## ZrTaRu (110) surface [I4mm], t$_{film}$ = 11.3 Å
DFT (PBEsol) results
density of states N(E) averaged over approximately E$_F$ ± 0.2 eV: 0.839 states/eV per atom

## Y$_3$CuZn$_2$ (101) surface [P4/mmm], t$_{film}$ = 9.9 Å
HISS results
work function: 3.36 eV